Calculated properties

According to rev-vdW-DF2//r2SCAN+rVV10, the ligand transfer O* + BBr3 → O-BBr2* + Br*, which hands Br to a top Zn atom (originally bonded to 3 O) on bare wurtzite ZnO(10-10) (1.34 nm² cell) (remark: not checked against measurements) has a reaction energy (from the separated reactants to the product) of -3.03 eV.

At the rev-vdW-DF2 level, the conversion of surface-bound WCl6 and AlH2 into surface-bound WCl5 and AlH2Cl on W(110) (remark: this method puts whole depositions too far uphill) shows a reaction energy (each species adsorbed separately) of -3.99 eV.

According to r2SCAN+rVV10//rev-vdW-DF2, Mo–F bond cleavage in adsorbed MoF, leaving Mo* and F*, on tetragonal MoSi2(112) with Si termination (remark: this method puts whole depositions too far uphill) has a reaction energy (each species adsorbed separately) of 0.02 eV.

According to r2SCAN+rVV10//rev-vdW-DF2, the dissociation of adsorbed CH2CNHC into adsorbed CH2CNC and H on Ru(0001) (remark: not checked against measurements) has a reaction energy (each species adsorbed separately) of 0.01 eV.

According to optB88-vdW//r2SCAN+rVV10, the reaction [C4H12NSi]* + RuCpEt(CO)2 → [C4H12NSi]Ru(C5H5)Et(CO)* + CO (RuCpEt(CO)2 = dicarbonyl(cyclopentadienyl)(ethyl)ruthenium) at a full inhibitor layer of bis(dimethylamino)dimethylsilane (bound by SiMe2(NMe2)2 + H* → SiC4H12N* + C2H7N; 0.7 per nm²) on methylated amorphous SiO2 with 2.8 × 10¹⁴ Si-CH3/cm² and 1.4 × 10¹⁴ OH/cm² (SiOCH model) (1.45 nm² surface unit cell) (remark: not checked against measurements; one patch of a glass that a learned potential made; the slab may have a lower form) has a reaction energy (from the separated reactants to the adsorbed products) of 1.13 eV and a reaction energy (from the separated reactants to the separated products) of 1.14 eV.

According to optB88-vdW//rev-vdW-DF2, the reaction SiH2CH3* → CH3* + SiH2* on Si-terminated Mo5Si3(110) (remark: not checked against measurements) has a reaction energy (each species adsorbed separately) of 0.50 eV.

At the RPBE//rev-vdW-DF2 level, the reaction Al(CH3CH(CH2)CH3)3* + ScCl3* → Al(CH3CH(CH2)CH3)3Cl* + ScCl2* on Al/Sc-terminated Al3Sc(111) (remark: this method puts whole depositions too far uphill) shows a reaction energy (each species adsorbed separately) of 0.84 eV.

At the HSE06-D3(BJ)//r2SCAN+rVV10 level, the reaction [C4H9O3P]H* + Mo(NtBu)2(NMe2)2 → [C4H9O3P]Mo(NtBu)2(NMe2)* + HNMe2 (Mo(NtBu)2(NMe2)2 = bis(tert-butylimido)bis(dimethylamido)molybdenum) at a full inhibitor layer of butylphosphonic acid (bound by BuPO3H2 + OH* → PC4H10O3* + H2O; 5.4 per nm²), less one molecule per cell, on OH-terminated amorphous Al2O3 (7.2 OH nm⁻²) (1.11 nm² surface unit cell) (remark: not checked against measurements; a chelated product may be lower; one patch of a glass that a learned potential made; the reference layer relaxed to a lower form; the slab has a lower form) shows a reaction energy (from the separated reactants to the adsorbed products) of -1.43 eV and a reaction energy (from the separated reactants to the separated products) of -1.26 eV.

At the r2SCAN+rVV10//rev-vdW-DF2 level, the reaction MoHCp(CO)3* → MoH(CO)3* + (Cp)* on Mo(110) (remark: this method puts whole depositions too far uphill) shows a reaction energy (each species adsorbed separately) of -0.35 eV.

At the r2SCAN+rVV10//rev-vdW-DF2 level, the reaction AlH2I* → AlHI* + H* on Al/Rh-terminated RhAl(110) (remark: this method puts whole depositions too far uphill; a bond is so stretched that an adsorbate may be little more than its pieces) shows a reaction energy (each species adsorbed separately) of -0.16 eV.

According to RPBE//rev-vdW-DF2, the surface reaction CHC(C)C_ads → CCC_ads + CH_ads over Ni(111) (remark: not checked against measurements) has a reaction energy (each species adsorbed separately) of -0.44 eV.

At the optB88-vdW//rev-vdW-DF2 level, the reaction Al(CH3)* + H* → Al* + CH4* on Al/Co-terminated CoAl(110) (remark: this method puts whole depositions too far uphill) shows a reaction energy (each species adsorbed separately) of 0.93 eV.